First-principles data

* O-modified W(110) (7.1 O nm⁻² added to the bare surface), recoil ejection of W from the surface, θ = 0° kick along the outward normal to W, 14.09 eV, anchored by 10 W-W and 2 W-O bonds, 1.15 Å below the highest atom, 0.85 nm² cell, 0 K, single trajectory: r2SCAN molecular dynamics W restoring force (t = 14.88 fs) 5.34 eV/Å, W restoring force (t = 28.01 fs) 3.09 eV/Å, W restoring force (t = 45.08 fs) 2.85 eV/Å, W restoring force (t = 63.06 fs) 3.64 eV/Å, W restoring force (t = 81.06 fs) 4.00 eV/Å, W restoring force (t = 105.05 fs) 4.03 eV/Å